compound & space group & case & theory & remark & EA [eV] \\
\hline
LaLuO$_{3}$ & P3m1, trigonal & (11$\bar{2}$0) surface plane, 7.5 Å thick & AM05 & - & 0.68 \\
Li$_{2}$TlAsI$_{6}$ & - & (11$\bar{2}$0) thin film, film thickness ~11 Å, plane indexed on the ordered lattice, Br replacing the outermost I atoms & HSE12 & doubtful: a label or description may not fit the structure that was computed & 4.07 \\